{"formula": "La2SbSe (11-20) surface", "sg": "R-3m", "case": "slab thickness = 8.9 Å", "xc": "hybrid DFT (HSE06)", "workfunction [eV]": 3.04}
{"formula": "Sr3P2", "sg": "P-3m1", "case": "Xe_i^×, 30-atom supercell", "xc": "DFT (PBEsol)", "largest atomic shift in the host crystal [angstrom]": 0.129}
{"formula": "Zr2NbAu (110) surface", "sg": "P4/mmm", "case": "slab thickness = 7.3 Å", "xc": "hybrid DFT (HSE06)", "DOS within ~0.2 eV of EF [states/eV per atom]": 0.949}
{"formula": "Mg26SnTe27", "sg": "F-43m", "xc": "PBEsol0", "calculated largest energy gap near the Fermi level [eV]": 2.451, "calculated energy of the lowest unoccupied state relative to the highest occupied state [eV]": 2.451}